Computed values

Crystal  System  Method  Remark  Thermodynamic energy threshold E_thr at 0 K [eV]
Cl-loss channel forming SnFCl⁻ in DEA to gaseous SnFCl₂  -  ωB97M-V//ωB97X-D3(BJ)  not checked against measurements  0.37
the gas-phase dissociative ionization e⁻ + C5F10O → i-C3F7⁺ + CF3CO + 2 e⁻  parent molecule: perfluoro(3-methyl-2-butanone)  PBE0-D3(BJ)//ωB97X-D3(BJ)  -  13.13
gas-phase DEA channel SiH₂(NH₂) + e⁻ → SiH₂ + NH₂⁻  -  PBE0-D3(BJ)//ωB97X-D3(BJ)  not checked against measurements  3.03
gas-phase ion-pair formation e⁻ + GeH2(OMe)2 → GeH(OMe)2⁺ + H⁻ + e⁻  -  CCSD(T)//ωB97X-D3(BJ)  not checked against measurements  9.82